Calculated properties

At the HSE12 level, the (001) surface plane of PbS2 in Pa-3 (10.3 Å slab) shows a calculated E_g of 1.81 eV.

At the HSE06 level, Mg3ZnS3Te in Pmm2 shows a calculated E_g of 2.29 eV.

According to HSE06, the (111) surface plane of Ni6BSn2 in Fm-3m (13.0 Å slab) has a calculated E_g of 0.00 eV.

At the LAK level, Sr3SnGe2F18 in R32 shows a calculated E_g of 6.82 eV.

According to PBEsol+SOC, Co2ZnAl3 in P4/mmm has a calculated E_g of 0.00 eV.

According to SOGGA11, Mo5B2P in I4/mcm has a calculated E_g of 0.00 eV.

According to HSE12s, IrRh2Pt in R-3m has a calculated E_g of 0.00 eV.

According to PBEsol, the (100) surface plane of Fe4Pd4Ni5 in I4/m (9.4 Å slab) has a calculated E_g of 0.00 eV.

According to PBEsol, the (110) surface of Pt3AuZn2 in P4/mmm (10.1 Å film) has a calculated E_g of 0.00 eV.

At the HSE06 level, the (100) surface plane of Cr5NiS8 in P-1 (10.1 Å slab) (remark: not the ground state; doubtful) shows a calculated E_g of 0.39 eV.

According to HSE06, K2TeI4 in I4/mmm has a calculated E_g of 2.36 eV.

According to LDA, AgCd2AlS4 in I-42m has a calculated E_g of 1.05 eV.